First-principles data

## conversion of surface-bound CH₃CH(CH₃)OH to surface-bound CH₃CH(CH₃)O and one H adatom on Mo(110) with acac preadsorbed at an areal density of 2.3 nm⁻², 1.75 nm² cell, acac: acetylacetonate
RPBE//rev-vdW-DF2 results
remark: the layer has a lower arrangement that the search missed; the clean surface's cell may differ in width
change in apparent activation energy relative to the clean surface, both measured from the gas phase: 0.71 eV

## Al(CH₃)₂Cl* → Al(CH₃)₂* + Cl* on Br-precovered, Al-terminated Al₃Ta(110) (7.2 Br/nm²), 1.4 nm² cell
r²SCAN+rVV10//rev-vdW-DF2 results
remark: the same calculation in rev-vdW-DF2 missed its lab check on clean surfaces' barriers; the layer has a lower arrangement that the search missed; the surface itself rearranges; counts from the reactant's rearranged layer; may include a further rebuilding of the surface; the clean surface was searched harder than the layer; it binds differently on the clean surface; the clean surface's value is doubtful
change in apparent activation energy relative to the clean surface, both measured from the gas phase: 1.13 eV